Computed values

Formula, Symmetry, System, Method, Remark, Mean lateral strain ε_lat [%]
Sr6IrO, P-31m, +1.6% uniaxial strain along [0001], r2SCAN, -, -0.259
La4SnSe3, I4/mmm, -0.75% uniaxial strain along [110], r2SCAN, -, 0.245
FeRuSr2O6, C2/m, +1% uniaxial strain along [100], HSE06, -, -0.259
Al5As2Sb3, R-3m, +1% uniaxial strain along [0001], r2SCAN, -, -0.297
Zr7C3N4, R-3m, -0.5% uniaxial strain along [11-20], r2SCAN, -, 0.107
InAg3, I4/mmm, +1.6% uniaxial strain along [001], r2SCAN, -, -0.695
TiIn2F6, P-3m1, +2.4% uniaxial strain along [1-100], HSE06, -, -1.101
Ni15CoFe4, P4/mmm, -1% uniaxial strain along [110], PBEsol, -, 0.281
Ni2Mo3O8, P63mc, +1% uniaxial strain along [0001], r2SCAN, doubtful: a label or description may not fit the structure that was computed, -0.237
romarchite (tin(II) oxide), -, -2.4% uniaxial strain along [110], r2SCAN+D3(BJ), -, 0.393
BaLuCuFeO5, P4mm, +0.75% uniaxial strain along [110], r2SCAN, not the ground state, -0.258
Al3Ni4W, I4/mmm, +1% uniaxial strain along [001], r2SCAN, -, -0.406